1. OH⁻-induced splitting of InCl2(H2O)-NHIn(OH)2(H2O) (InN model cluster) at its In–N bond under aqueous conditions, 3 more waters included explicitly, 1 mol dm⁻³ etchant, proceeds by hydrolysis: ωB97M-V/C-PCM//B3LYP-D4 (remark: this method missed its lab check; includes the metal's uptake of water; the metal may hold too few waters; forms with a further bridge, which can be much lower, were left out) Gibbs energy of the reactant complex relative to the separated reactants (25 °C) -106.4 kJ/mol, Gibbs energy of the transition state relative to the separated reactants (In-N breaks, 25 °C) -47.3 kJ/mol, Gibbs energy of the product complex relative to the separated reactants (25 °C) -111.1 kJ/mol
2. aqueous oxidation of the Si-As bond of SiH2(OH)-AsH2 (a cluster model of arsenic-doped silicon) by H2SO5, 3 extra waters included explicitly, relative to the preassociated etchant at 1 M, multistep oxidation path: LC-ωPBE-D3(BJ)/SMD//B3LYP-D4 (remark: this method missed its lab check) Gibbs energy of the reactant complex relative to the separated reactants (25 °C) 14.1 kJ/mol, Gibbs energy of the first transition state relative to the separated reactants (As-O forms and O-O breaks, 25 °C) 99.9 kJ/mol, Gibbs energy of the intermediate relative to the separated reactants (with the bond whole after the oxidant has split, 25 °C) -286.5 kJ/mol, Gibbs energy of the second transition state relative to the separated reactants (Si-O forms and Si-As breaks, 25 °C) -272.8 kJ/mol, Gibbs energy of the product complex relative to the separated reactants (25 °C) -382.1 kJ/mol
3. hydrolysis of the Si–N bond in the SiCN cluster model SiF3-NHSi(CH3)3 by H2O in aqueous solution, associative reaction in pure water with 3 more waters included explicitly: PBE0-D3(BJ)/SMD//B3LYP-D4 (remark: this method missed its lab check) Gibbs energy of the reactant complex relative to the separated reactants (25 °C) 20.9 kJ/mol, Gibbs energy of the first transition state relative to the separated reactants (Si-O forms, 25 °C) 30.4 kJ/mol, Gibbs energy of the first intermediate relative to the separated reactants (adduct, 25 °C) 16.7 kJ/mol, Gibbs energy of the second intermediate relative to the separated reactants (adduct, 25 °C) 22.2 kJ/mol, Gibbs energy of the third intermediate relative to the separated reactants (adduct, 25 °C) -21.4 kJ/mol, Gibbs energy of the product complex relative to the separated reactants (25 °C) -58.9 kJ/mol
4. aqueous cleavage of the Hf-N bond of Hf(NH2)3-NHHf(NH2)3 (a cluster model of a nitrogen-rich nitride of Hf) by OH⁻, 3 more waters included explicitly, 1 mol dm⁻³ etchant, proceeds by hydrolysis: ωB97M-V/C-PCM//B3LYP-D4 (remark: this method missed its lab check; includes the metal's uptake of water; the metal may hold too few waters; forms with a further bridge, which can be much lower, were left out) Gibbs energy of the reactant complex relative to the separated reactants (25 °C) -321.2 kJ/mol, Gibbs energy of the transition state relative to the separated reactants (Hf-N breaks, 25 °C) -226.2 kJ/mol
5. reaction in water in which H2O2, acting with HCl, oxidizes the Ge–Si bond of Ge(SiH3)3-SiH3 (a molecular model of SiGe), 3 additional explicit water molecules, 1 M preassociated etchant, single-step oxidation: r²SCAN-D4/SMD//B3LYP-D4 (remark: this method missed its lab check) Gibbs energy of the reactant complex relative to the separated reactants (25 °C) 33.8 kJ/mol, Gibbs energy of the transition state relative to the separated reactants (Ge-O forms, Si-O forms, Ge-Si breaks, O-O breaks and H transfer, 25 °C) 86.2 kJ/mol, Gibbs energy of the product complex relative to the separated reactants (25 °C) -390.9 kJ/mol
6. aqueous cleavage of the Sn-O bond of Sn(CH3)(OH)2-OSn(OH)2CH3 (a cluster model of a tin-oxo resist) by water (helped by NH3), 3 more waters included explicitly, 1 mol dm⁻³ etchant, proceeds by hydrolysis: LC-ωPBE-D3(BJ)/SMD//B3LYP-D4 (remark: this method missed its lab check; includes the metal's uptake of water; the metal may hold too few waters; forms with a further bridge, which can be much lower, were left out) Gibbs energy of the reactant complex relative to the separated reactants (25 °C) -34.8 kJ/mol, Gibbs energy of the transition state relative to the separated reactants (Sn-O breaks, 25 °C) 1.8 kJ/mol, Gibbs energy of the product complex relative to the separated reactants (25 °C) -19.3 kJ/mol
7. aqueous-phase H2O2 oxidation of the Si(OH)3-Si(SiH3)3 cluster model of Si at its Si-Si bond, multistep oxidation in 1 M etchant with 3 extra explicit solvent waters: r²SCAN-D4/SMD//B3LYP-D4 (remark: this method missed its lab check) Gibbs energy of the reactant complex relative to the separated reactants (25 °C) 12.2 kJ/mol, Gibbs energy of the intermediate relative to the separated reactants (adduct, 25 °C) 66.4 kJ/mol, Gibbs energy of the second transition state relative to the separated reactants (Si-O forms, Si-Si breaks, O-O breaks and 2 H transfers, 25 °C) 49.0 kJ/mol, Gibbs energy of the product complex relative to the separated reactants (25 °C) -495.0 kJ/mol
8. aqueous-phase HCl attack cleaving the W–N linkage of the WO2(OH)-NHWO2OH cluster representing an oxidized tungsten nitride surface, route starting with metal binding of the new group, in 1 M pre-associated etchant with 3 extra explicit solvent waters: r²SCAN-D4/SMD//B3LYP-D4 (remark: this method missed its lab check; includes the metal's uptake of water; the metal may hold too few waters; forms with a further bridge, which can be much lower, were left out) Gibbs energy of the reactant complex relative to the separated reactants (25 °C) -40.2 kJ/mol, Gibbs energy of the first transition state relative to the separated reactants (W-Cl forms, 25 °C) -20.3 kJ/mol, Gibbs energy of the intermediate relative to the separated reactants (with the bond whole and a new group other than water on the metal, 25 °C) -51.0 kJ/mol, Gibbs energy of the second transition state relative to the separated reactants (W-N breaks, 25 °C) -31.3 kJ/mol, Gibbs energy of the product complex relative to the separated reactants (25 °C) -102.9 kJ/mol
9. Si(OH)3-OH + H2O (H2SO4-assisted) in water, Si-O bond cleavage, associative reaction path, 1 M etchant as a preformed complex, 3 added explicit waters: LC-ωPBE-D3(BJ)/SMD//B3LYP-D4 (remark: this method missed its lab check) Gibbs energy of the reactant complex relative to the separated reactants (25 °C) 18.9 kJ/mol, Gibbs energy of the first intermediate relative to the separated reactants (adduct, 25 °C) 54.5 kJ/mol, Gibbs energy of the second intermediate relative to the separated reactants (adduct, 25 °C) 59.6 kJ/mol, Gibbs energy of the third transition state relative to the separated reactants (Si-O breaks, 25 °C) 66.4 kJ/mol, Gibbs energy of the product complex relative to the separated reactants (25 °C) 16.4 kJ/mol
10. the aqueous cleavage of the Si-N bond of Si(OH)3-NH2 (a cluster model of silicon nitride) by HF, 1 further explicit water, etchant at 1 mol/L, associative path: ωB97M-V/SMD//B3LYP-D4 (remark: this method missed its lab check) Gibbs energy of the reactant complex relative to the separated reactants (25 °C) 11.9 kJ/mol, Gibbs energy of the first transition state relative to the separated reactants (Si-F forms, 25 °C) 31.1 kJ/mol, Gibbs energy of the intermediate relative to the separated reactants (adduct, 25 °C) -53.2 kJ/mol, Gibbs energy of the second transition state relative to the separated reactants (Si-N breaks, 25 °C) -36.1 kJ/mol, Gibbs energy of the product complex relative to the separated reactants (25 °C) -48.4 kJ/mol
11. Si(OSiH3)(OH)2-OH + 2 HF reaction (aqueous, Si-O cleavage, SiO2 cluster model), associative reaction path, 1 M etchant as a preformed complex, 3 added explicit waters: PBE0-D3(BJ)/SMD//B3LYP-D4 (remark: this method missed its lab check) Gibbs energy of the reactant complex relative to the separated reactants (25 °C) 18.1 kJ/mol, Gibbs energy of the first transition state relative to the separated reactants (Si-F forms and H transfer, 25 °C) 60.9 kJ/mol, Gibbs energy of the first intermediate relative to the separated reactants (adduct, 25 °C) 40.1 kJ/mol, Gibbs energy of the second transition state relative to the separated reactants (3 H transfers, 25 °C) 44.0 kJ/mol, Gibbs energy of the second intermediate relative to the separated reactants (adduct, 25 °C) 22.7 kJ/mol, Gibbs energy of the third intermediate relative to the separated reactants (adduct, 25 °C) 28.2 kJ/mol
12. the aqueous oxidation of the Si-Sb bond of SiH2(OH)-SbH2 (a cluster model of antimony-doped silicon) by ClO⁻, 3 further explicit waters, etchant at 1 mol/L, one-step oxidation: DLPNO-CCSD(T)/CBS//B3LYP-D4 plus ωB97M-V/SMD solvation (remark: this method missed its lab check) Gibbs energy of the reactant complex relative to the separated reactants (25 °C) 22.2 kJ/mol, Gibbs energy of the transition state relative to the separated reactants (Si-O forms, Sb-O forms, Si-Sb breaks and O-Cl breaks, 25 °C) 38.2 kJ/mol, Gibbs energy of the product complex relative to the separated reactants (25 °C) -383.7 kJ/mol
13. aqueous H2O2/NH3 oxidation of the corner Si(OH)-Si bond on an H-terminated Si10 cage representing Si(111), 3 extra waters included explicitly, relative to the preassociated etchant at 1 M, multistep oxidation path: LC-ωPBE-D3(BJ)/SMD//B3LYP-D4 (remark: this method missed its lab check) Gibbs energy of the reactant complex relative to the separated reactants (25 °C) 14.1 kJ/mol, Gibbs energy of the first transition state relative to the separated reactants (Si-O forms, 25 °C) 47.9 kJ/mol, Gibbs energy of the first intermediate relative to the separated reactants (adduct, 25 °C) 47.3 kJ/mol, Gibbs energy of the second intermediate relative to the separated reactants (with the bond broken and a new group on the center, 25 °C) 76.9 kJ/mol, Gibbs energy of the product complex relative to the separated reactants (25 °C) -478.3 kJ/mol
14. attack of HF on Sn(CH3)2(OH)-OSn(OH)2CH3 (a cluster representing a tin-oxo resist) that breaks the Sn–O bond in water, plus 3 explicit H2O, etchant conc. 1 M, route beginning with attachment of the incoming group to the metal: LC-ωPBE-D3(BJ)/SMD//B3LYP-D4 (remark: this method missed its lab check; includes the metal's uptake of water; the metal may hold too few waters; forms with a further bridge, which can be much lower, were left out) Gibbs energy of the reactant complex relative to the separated reactants (25 °C) -15.3 kJ/mol, Gibbs energy of the first transition state relative to the separated reactants (Sn-F forms and 3 H transfers, 25 °C) 1.1 kJ/mol, Gibbs energy of the first intermediate relative to the separated reactants (with the bond whole and a new group other than water on the metal, 25 °C) -29.0 kJ/mol, Gibbs energy of the second transition state relative to the separated reactants (2 H transfers, 25 °C) -7.6 kJ/mol, Gibbs energy of the second intermediate relative to the separated reactants (with the bond whole and a new group other than water on the metal, 25 °C) -32.7 kJ/mol, Gibbs energy of the product complex relative to the separated reactants (25 °C) -19.3 kJ/mol
15. the aqueous cleavage of the Ge-N bond of GeF3-NHGe(OH)3 (a cluster model of the oxidised surface of a nitride of Ge) by HF with H3O⁺, 3 further explicit waters, etchant at 1 mol/L, its parts already together, associative path: LC-ωPBE-D3(BJ)/SMD//B3LYP-D4 (remark: this method missed its lab check) Gibbs energy of the reactant complex relative to the separated reactants (25 °C) 34.5 kJ/mol, Gibbs energy of the first intermediate relative to the separated reactants (adduct, 25 °C) 6.4 kJ/mol, Gibbs energy of the second transition state relative to the separated reactants (3 H transfers, 25 °C) 14.7 kJ/mol, Gibbs energy of the second intermediate relative to the separated reactants (adduct, 25 °C) -14.9 kJ/mol, Gibbs energy of the third transition state relative to the separated reactants (Ge-F forms and 2 H transfers, 25 °C) -2.6 kJ/mol, Gibbs energy of the third intermediate relative to the separated reactants (adduct, 25 °C) -55.1 kJ/mol
16. hydrolysis of the Si–O bond in the SiO2 cluster model SiF3-OSi(OH)3 by H2O in aqueous solution, no added explicit waters, c(etchant) = 1 mol dm⁻³, via an associative pathway: LC-ωPBE-D3(BJ)/SMD//B3LYP-D4 (remark: this method missed its lab check) Gibbs energy of the reactant complex relative to the separated reactants (25 °C) 7.2 kJ/mol, Gibbs energy of the first transition state relative to the separated reactants (Si-O forms, 25 °C) 26.1 kJ/mol, Gibbs energy of the first intermediate relative to the separated reactants (adduct, 25 °C) 20.0 kJ/mol, Gibbs energy of the second transition state relative to the separated reactants (H transfer, 25 °C) 112.6 kJ/mol, Gibbs energy of the second intermediate relative to the separated reactants (adduct, 25 °C) 40.6 kJ/mol, Gibbs energy of the third transition state relative to the separated reactants (Si-O breaks, 25 °C) 43.6 kJ/mol